Simulation summary

tetragonal WRu₃Si₂ [P4/mmm] by DFT (LDA) -> density of states N(E) averaged over approximately E_F ± 0.4 eV 0.412 states/eV per atom, Voigt–Reuss–Hill shear modulus 144.5 GPa, Hill-averaged Young's modulus 375.7 GPa, c11 577.4 GPa, c12 149.9 GPa, c13 216.0 GPa